DFT results

- CuRhAl2 in P4/mmm: HSE06 (remark: doubtful: the cell and its end members may not have kept one structure) mixing enthalpy with respect to Pm-3m RhAl and Pm-3m CuAl -21.11 meV/atom